Simulation summary

formula	case	method	remark	result
W(110) + (2×1)-O(3-fold hollow) at θ = 1/2	reaction MoOCl4 → MoCl2* + O* + Cl* + Cl* (in which further bonds part too), supercell area of 1.13 nm²	optB88-vdW//r2SCAN+rVV10	not checked against measurements	reaction energy with the products still adsorbed, referenced to the separated reactants -4.28 eV
hydroxylated m-HfO2(-111) (2.3 terminal OH/nm², 2.3 bridging OH/nm²)	reaction O-[C3H9Si]* + Hf(NMe2)4 → O-Hf(NMe2)3* + [C3H9Si]NMe2 (Hf(NMe2)4 = tetrakis(dimethylamido)hafnium) at a full inhibitor layer of (dimethylamino)trimethylsilane (bound by SiMe3(NMe2) + H* → SiC3H9* + C2H7N; 3.1 per nm²), less one molecule per cell,, supercell area of 1.31 nm²	ωB97M-V//r2SCAN+rVV10	not checked against measurements; the reference layer relaxed to a lower form	reaction energy with the products still adsorbed, referenced to the separated reactants -0.63 eV; reaction energy including product desorption, relative to the separated reactants -2.08 eV
Si0.5Ge0.5(100)-(2×1), with one H on each dimer atom	reaction Ge-H* + SiCl4 → Ge-Cl* + SiHCl3, 1.22 nm² cell	HSE06-D3(BJ)//r2SCAN+rVV10	not checked against measurements; one random arrangement of the alloy	reaction energy with the products still adsorbed, referenced to the separated reactants -0.42 eV; reaction energy including product desorption, relative to the separated reactants 0.02 eV; gaseous product desorption energy 0.43 eV
TiN(111) with θ(O) = 1 at the next N sites and θ(H) = 1/3 on top of the O	reaction O-H* + Ru(EtCp)2 → O-Ru(EtCp)* + EtCpH (Ru(EtCp)2 = bis(ethylcyclopentadienyl)ruthenium) at a full inhibitor layer of 3-hexyne (bound by hexyne + H* → C6H11*; 3.1 per nm²), less one molecule per cell,, supercell area of 1.62 nm²	r2SCAN+rVV10	not checked against measurements	reaction energy with the products still adsorbed, referenced to the separated reactants 1.49 eV; reaction energy including product desorption, relative to the separated reactants 1.51 eV
a-SiO2 (4.1 OH/nm²)	reaction O-H* + Co(iPr-amd)2 → O-Co(iPr-amd)* + HiPr-amd (Co(iPr-amd)2 = bis(N,N'-diisopropylacetamidinato)cobalt), supercell area of 1.45 nm²	r2SCAN+rVV10	not checked against measurements; its electronic state is in doubt; one patch of a glass that a learned potential made; the slab has a lower form	reaction energy including product desorption, relative to the separated reactants -0.10 eV
Si(100)-2×1 fully covered by H–Si–Si–NH2 dimers with the same orientation along the row	reaction N-H* + MoO2Cl2 → N-MoOCl2(OH)*, supercell area of 1.18 nm²	r2SCAN+rVV10	not checked against measurements; other bonds change too	reaction energy with the products still adsorbed, referenced to the separated reactants -2.01 eV
clean Mo(110)	reaction MoO2Cl2 → MoOCl2* + O* at a full inhibitor layer of pyridine (bound by pyridine → C5H4N* + ½ H2; 4.6 per nm²), supercell area of 1.54 nm²	rev-vdW-DF2//r2SCAN+rVV10	not checked against measurements; other bonds change too; the inhibitors move aside, over an unknown barrier	reaction energy with the products still adsorbed, referenced to the separated reactants -2.80 eV
amorphous Al2O3 with 7.2 OH/nm², functionalized by O-H* + MoOF4 → O-MoOF3* + HF	reaction MoOF3* + H2 → MoHF3(OH)*, supercell area of 1.11 nm²	rev-vdW-DF2//r2SCAN+rVV10	not checked against measurements; one patch of a glass that a learned potential made; the slab has a lower form	reaction energy with the products still adsorbed, referenced to the separated reactants 1.03 eV
OH-functionalized 4H-SiC(0001) with one group on each top-layer Si atom	reaction Ru(dmbd)(CO)3 → Ru(dmbd)(CO)2* + CO (Ru(dmbd)(CO)3 = tricarbonyl(2,3-dimethylbutadiene)ruthenium), supercell area of 0.98 nm²	rev-vdW-DF2//r2SCAN+rVV10	not checked against measurements; on the hexagonally stacked one of this polytype's two terraces	reaction energy including product desorption, relative to the separated reactants 1.17 eV
clean Ru(0001)	reaction SiH2(NEt2)2 → C8H21N2Si* + H* (by C-H scission; SiH2(NEt2)2 = bis(diethylamino)silane) at a full inhibitor layer of butanethiol (bound by BuSH → C4H9S* + ½ H2; 5.7 per nm²), supercell area of 1.57 nm²	r2SCAN+rVV10	not checked against measurements; the inhibitors move aside, over an unknown barrier	reaction energy with the products still adsorbed, referenced to the separated reactants 1.87 eV
clean CoSi2(111) whose top three atomic planes are Si, Co and Si, in that order	reaction HfCl4 → HfCl3* + Cl* at a full inhibitor layer of (dimethylamino)trimethylsilane (bound by SiMe3(NMe2) → SiC5H14N* + H*; 2.7 per nm²), less one molecule per cell,, supercell area of 1.10 nm²	r2SCAN+rVV10	not checked against measurements	reaction energy with the products still adsorbed, referenced to the separated reactants -1.13 eV
θ-TaN(0001) terminated by a full layer of NH at the next N sites	reaction N-H* + MoF6 → N-MoF5* + HF, supercell area of 0.89 nm²	optB88-vdW//r2SCAN+rVV10	not checked against measurements; its electronic state is in doubt	reaction energy with the products still adsorbed, referenced to the separated reactants -1.08 eV; reaction energy including product desorption, relative to the separated reactants -0.95 eV; gaseous product desorption energy 0.13 eV
clean Co(0001)	reaction Ru(tmm)(CO)3 → C7H5O3Ru* + H* (by C-H scission; Ru(tmm)(CO)3 = tricarbonyl(trimethylenemethane)ruthenium) at a full inhibitor layer of butanal (bound by butanal → C4H7O* + ½ H2; 6.1 per nm²), less one molecule per cell,, supercell area of 1.47 nm²	rev-vdW-DF2//r2SCAN+rVV10	not checked against measurements; the inhibitors move aside, over an unknown barrier; the reference layer relaxed to a lower form	reaction energy with the products still adsorbed, referenced to the separated reactants 1.18 eV
clean (010) surface of orthorhombic NiSi (Pnma, b < a and b < c)	reaction MoO2Cl2 → MoOCl2* + O* at a full inhibitor layer of (dimethylamino)trimethylsilane (bound by SiMe3(NMe2) → SiC5H14N* + ½ H2; 0.9 per nm²), supercell area of 1.13 nm²	r2SCAN+rVV10	not checked against measurements; the slab has a lower form	reaction energy with the products still adsorbed, referenced to the separated reactants -3.19 eV
clean Rh(111)	reaction [C6H6N]* + MoO2Cl2 → Cl* + [C6H6N]MoO2Cl at a full inhibitor layer of aniline (bound by aniline → C6H6N* + ½ H2; 3.0 per nm²), supercell area of 0.99 nm²	r2SCAN+rVV10	not checked against measurements; r2SCAN+rVV10's magnetism here may be an artefact	reaction energy with the products still adsorbed, referenced to the separated reactants -0.28 eV
clean Cu(111)	reaction HfCp(OMe)3 → Hf(C5H5)(OMe)2* + OMe* (HfCp(OMe)3 = (cyclopentadienyl)trimethoxohafnium) at a full inhibitor layer of acetic acid (bound by AcOH → C2H3O2* + ½ H2; 6.7 per nm²), supercell area of 1.48 nm²	r2SCAN+rVV10	not checked against measurements; the inhibitors move aside, over an unknown barrier	reaction energy with the products still adsorbed, referenced to the separated reactants -0.11 eV
amorphous Si3N4 with 4.3 NH2 and 4.3 NH per nm²	reaction N-H* + HfCp(NMe2)3 → N-Hf(NMe2)3* + CpH (HfCp(NMe2)3 = (cyclopentadienyl)tris(dimethylamido)hafnium), 1.16 nm² cell	optB88-vdW//r2SCAN+rVV10	not checked against measurements; its edge-sharing tetrahedra may be unusually reactive; one patch of a glass that a learned potential made; the slab has a lower form	reaction energy with the products still adsorbed, referenced to the separated reactants -0.89 eV; reaction energy including product desorption, relative to the separated reactants -0.34 eV; gaseous product desorption energy 0.55 eV
amorphous WO3 with 4.1 OH/nm² (model of the native oxide on W)	reaction [C4H9O3P]H* + HfCl4 → [C4H9O3P]HfCl3* + HCl at a full inhibitor layer of butylphosphonic acid (bound by BuPO3H2 + OH* → PC4H10O3* + H2O; 1.4 per nm²), supercell area of 1.46 nm²	rev-vdW-DF2//r2SCAN+rVV10	not checked against measurements; one patch of a glass that a learned potential made	reaction energy including product desorption, relative to the separated reactants -0.64 eV
amorphous TiO2 with 4.1 OH per nm²	reaction O-H* + TiCl4 → O-TiCl3* + HCl at a full inhibitor layer of acetylacetone (enol) (bound by Hacac + OH* → C5H7O2* + H2O; 2.0 per nm²), 1.46 nm² cell	ωB97M-V//r2SCAN+rVV10	not checked against measurements; one patch of a glass that a learned potential made	reaction energy including product desorption, relative to the separated reactants -0.34 eV
clean Ta(110)	reaction Ru(EtCp)2 → Ru(EtCp)* + EtCp* (Ru(EtCp)2 = bis(ethylcyclopentadienyl)ruthenium), supercell area of 1.23 nm²	optB88-vdW//r2SCAN+rVV10	not checked against measurements	reaction energy with the products still adsorbed, referenced to the separated reactants -4.67 eV
hexagonal-phase La2O3(0001) hydroxylated to 10.0 OH groups/nm²	reaction MoO2Cl2 → MoO2Cl* + Cl*, supercell area of 1.20 nm²	HSE06-D3(BJ)//r2SCAN+rVV10	not checked against measurements; other bonds change too; the product is barely a minimum; the slab has a lower form; the surface has many forms, and lower ones may exist	reaction energy with the products still adsorbed, referenced to the separated reactants -3.28 eV
NH2/OH/NH-terminated amorphous Si2N2O (1.7, 3.4 and 3.4 groups/nm², respectively)	reaction O-[C3H9Si]* + Ru(EtCp)2 → O-Ru(EtCp)* + [C3H9Si]EtCp (Ru(EtCp)2 = bis(ethylcyclopentadienyl)ruthenium) at a full inhibitor layer of (dimethylamino)trimethylsilane (bound by SiMe3(NMe2) + H* → SiC3H9* + C2H7N; 2.5 per nm²), less one molecule per cell,, supercell area of 1.18 nm²	HSE06-D3(BJ)//r2SCAN+rVV10	not checked against measurements; its edge-sharing tetrahedra may be unusually reactive; one patch of a glass that a learned potential made; the slab has a lower form	reaction energy with the products still adsorbed, referenced to the separated reactants 3.28 eV; reaction energy including product desorption, relative to the separated reactants 3.60 eV
OH-covered wurtzite CoO(0001) (5.7 bridging OH/nm²) as a model for the native oxide on Co	reaction HfCl4 → HfCl3* + Cl* at a full inhibitor layer of butylphosphonic acid (bound by BuPO3H2 → PC4H10O3* + H*; 2.8 per nm²), supercell area of 1.40 nm²	optB88-vdW//r2SCAN+rVV10	not checked against measurements; other bonds change too; this method nearly closes the oxide's gap	reaction energy with the products still adsorbed, referenced to the separated reactants -2.07 eV
hydroxylated wurtzite ZnO(0001), with 5.6 bridging OH per nm²	reaction Hf(NMe2)4 → Hf(NMe2)3* + NMe2* (Hf(NMe2)4 = tetrakis(dimethylamido)hafnium) at a full inhibitor layer of (dimethylamino)trimethylsilane (bound by SiMe3(NMe2) + H* → SiC3H9* + C2H7N; 2.8 per nm²), less one molecule per cell,, 1.44 nm² cell	HSE06-D3(BJ)//r2SCAN+rVV10	not checked against measurements; a surface atom is drawn up, over an unknown barrier; other bonds change too; the polar slab has an unscreened field	reaction energy with the products still adsorbed, referenced to the separated reactants -2.00 eV
Cu2O(100) with 5.6 bridging OH per nm² (a model of copper's native oxide), carrying the product of O-H* + Mo(NtBu)2(NMe2)2 → O-Mo(NtBu)2(NMe2)* + HNMe2	reaction Mo(NtBu)2(NMe2)* + H2 → MoH(NtBu)2* + HNMe2, 1.43 nm² cell	optB88-vdW//r2SCAN+rVV10	not checked against measurements	reaction energy with the products still adsorbed, referenced to the separated reactants 0.03 eV; reaction energy including product desorption, relative to the separated reactants 1.00 eV; gaseous product desorption energy 0.97 eV
amorphous MoO3 slab with a surface OH density of 4.1 per nm², modeling the native oxide on molybdenum	reaction [C5H5N]* + Ru(tmm)(CO)3 → [C5H5N]Ru(tmm)(CO)2* + CO (Ru(tmm)(CO)3 = tricarbonyl(trimethylenemethane)ruthenium) at a full inhibitor layer of pyridine (bound by pyridine → C5H4N* + H*; 2.0 per nm²), less one molecule per cell,, supercell area of 1.46 nm²	optB88-vdW//r2SCAN+rVV10	not checked against measurements; a structure isn't fully relaxed; one patch of a glass that a learned potential made	reaction energy including product desorption, relative to the separated reactants 1.37 eV
bare TiC(100) slab	reaction HfCp(NMe2)3 → Hf(C5H5)(NMe2)2* + NMe2* (HfCp(NMe2)3 = (cyclopentadienyl)tris(dimethylamido)hafnium), supercell area of 1.21 nm²	RPBE//r2SCAN+rVV10	not checked against measurements	reaction energy with the products still adsorbed, referenced to the separated reactants 1.77 eV
amorphous-like RuO2 layer on Ru(0001) with 3.8 surface OH per nm² (modelling Ru's native oxide)	reaction MoCl5 → MoCl4* + Cl* at a full inhibitor layer of aniline (bound by aniline + OH* → C6H6N* + H2O; 3.8 per nm²), supercell area of 1.57 nm²	optB88-vdW//r2SCAN+rVV10	not checked against measurements; its electronic state is in doubt; one patch of a glass that a learned potential made	reaction energy with the products still adsorbed, referenced to the separated reactants -0.88 eV
a-Ta2O5 (4.7 OH/nm²)	reaction MoCl5 → MoCl4* + Cl* (with one of the surface's O pulled off it and onto the Mo in the product's settled form), supercell area of 1.27 nm²	rev-vdW-DF2//r2SCAN+rVV10	not checked against measurements; one patch of a glass that a learned potential made; other bonds change too; the slab has a lower form	reaction energy before product desorption, relative to the separated reactants, with the surface annealed -2.55 eV
clean Pt(111)	reaction C4H9S* + H2 → BuSH + H* at a full inhibitor layer of butanethiol (bound by BuSH → C4H9S* + ½ H2; 5.4 per nm²), supercell area of 1.67 nm²	r2SCAN+rVV10	this method missed its lab check on layers' densities and losses; the reference surface relaxed to a lower form	reaction energy with the products still adsorbed, referenced to the separated reactants 0.49 eV; reaction energy including product desorption, relative to the separated reactants 1.12 eV; gaseous product desorption energy 0.63 eV
dimerized Ge(100)-(2×1) surface saturated with one H atom per dimer atom	reaction Ge-H* + Hf(NMe2)4 → Ge-NMe2* + HfH(NMe2)3 (Hf(NMe2)4 = tetrakis(dimethylamido)hafnium), supercell area of 1.28 nm²	r2SCAN+rVV10	not checked against measurements	reaction energy with the products still adsorbed, referenced to the separated reactants 0.10 eV; reaction energy including product desorption, relative to the separated reactants 0.81 eV; gaseous product desorption energy 0.71 eV